Simulation summary

Compound	System	Method	Remark	Result
H:Si(001)-2×1	band of the Si-H stretch of SiH2 bonded to two Si (4 modes per cell) at the reacting site before the step H* + H* → H2(g) (with both atoms from the first of two neighbouring top atoms that aren't dimerised (SiH-H and SiH-H); each site atom also has an outer H), lateral cell size 2.4 nm²	rev-vdW-DF2	not checked against measurements	IR intensity per cell with the field normal to the surface 24 km/mol
amorphous SiO<sub>2</sub> slab bearing 4.1 OH per square nanometer of surface	band of the Si-O stretch of O bonded to two Si (mixed with the O-Si stretch of SiH3 bonded to O; one mode per cell) at the reacting site after the step O-H* + SiH3(NiPr2) → O-SiH3* + HNiPr2, lateral cell size 1.5 nm²	GGA-PBEsol	not checked against measurements; one small patch, and a learned potential made the glass; the product may have lower forms; rough, from few k-points	in-plane infrared intensity I<sub>x</sub> + I<sub>y</sub> per cell 380 km/mol